DFT results

At the hybrid DFT (HSE06) level, the (100) surface of Hf2WSi2 [P4/mbm] (9.9 Å film) shows a computed band gap Eg of 0.0 eV.
At the hybrid DFT (HSE06) level, a (111)-oriented surface of AuCu3-type YTl₃ (film 5.4 angstroms in thickness) shows a computed band gap Eg of 0.0 eV. In experiments on bulk YTl3 (L1_2, Pm-3m), the band gap is 0 eV (a metal, no gap).
According to hybrid DFT (HSE06), VIr₂Te₆ [C2/m] has a computed band gap Eg of 0.0 eV.
According to hybrid DFT (HSE06), a (100)-oriented surface of CdZn₄SSe₄ [I4̄m2] (film 6.0 angstroms in thickness) has a computed band gap Eg of 2.6 eV.
At the r²SCAN+SOC level, Sc₄TiIr₅ [P4/mmm] shows a computed band gap Eg of 0.0 eV.
According to hybrid DFT (HSE06), Cr₂GaC [R3̄m] has a computed band gap Eg of 0.0 eV. In the lab, Cr2GaC (Cr2AlC type, P63/mmc) shows a band gap of 0 eV (a metal, no gap).
At the TASK level, a (100)-oriented surface of YAgS₂ [C2/m] (film 13.0 angstroms in thickness) shows a computed band gap Eg of 3.1 eV.
According to TM, Hf₃TiV₂Si₄Ge₂ [Pmm2] (remark: doubtful: the cell isn't fully relaxed) has a computed band gap Eg of 0.0 eV.